{"compound": "orthorhombic ordered Ge0.25Si0.75O2", "space_group": "Cmmm, No. 65", "system": "+1.6% equibiaxial strain in (001)", "method": "GLLB-SC", "conduction-band effective mass [m_0]": 0.46}
{"compound": "rhombohedral KO3Br", "space_group": "R3m, No. 160", "system": "applied [0001]–[11-20] shear of +1.5%", "method": "rVV10", "conduction-band effective mass [m_0]": 0.65}
{"compound": "orthorhombic GaAlPAs", "space_group": "Pmm2, No. 25", "method": "rSCAN", "conduction-band effective mass [m_0]": 0.33}
{"compound": "ZrGeO4", "space_group": "P-4m2", "method": "DFT-PBEsol", "conduction-band effective mass [m_0]": 0.25}